Computed values

We ran rMGGAC on a gold atom occupying a rhodium lattice site (Au(Rh)) in CrFe₄Rh (space group F4̄3m, cubic) (1 in 4) and found that its density of states within about 0.4 eV of the Fermi energy is 0.908 states/eV per atom, its spin polarisation near the Fermi level is 21.39 % and its highest spin moment of any atom is 3.102 μB.
We ran vdW-DF-cx on Y4O2I3Br (space group Cm) and found that its density of states within about 0.4 eV of the Fermi energy is 0.534 states/eV per atom.
We ran HISS on MgLa₂Zn₃In₄ (space group P4̄m2, tetragonal) and found that its density of states within about 0.4 eV of the Fermi energy is 0.271 states/eV per atom.
When a platinum atom occupying a palladium lattice site (Pt(Pd)) in orthorhombic palladium monosilicide (1 in 16) is calculated with HISS, the density of states within about 0.4 eV of the Fermi energy is 0.210 states/eV per atom.
When Pb substituting for Cu in Cu2Al3 (space group P-3m1) (1 in 12) is calculated with PBEsol, the density of states within about 0.4 eV of the Fermi energy is 0.296 states/eV per atom.
When a neutral chromium-on-titanium antisite defect (Cr(Ti)) (site 4 of 4) in Ti₄Cr₂C₃N₃ (space group P3m1, trigonal) (48-atom cell) is calculated with r2SCAN+rVV10, the density of states within about 0.4 eV of the Fermi energy is 0.273 states/eV per atom, the spin polarisation near the Fermi level is 7.44 %, the cell spin magnetic moment is 21.68 μB and the highest spin moment of any atom is 2.447 μB.
We ran PBEsol on CoPd₃Se₆ (space group R3̄, rhombohedral) and found that its density of states within about 0.4 eV of the Fermi energy is 0.551 states/eV per atom, its VRH shear modulus G is 27.15 GPa, its E_Hill is 72.10 GPa, its elastic stiffness coefficient c11 is 130.6 GPa, its elastic stiffness coefficient c12 is 67.39 GPa and its elastic stiffness coefficient c13 is 46.66 GPa.
When a neutral Ti-on-W antisite in HfWTi3C5 (space group R3m) (40-atom cell) is calculated with r2SCAN, the density of states within about 0.4 eV of the Fermi energy is 0.217 states/eV per atom.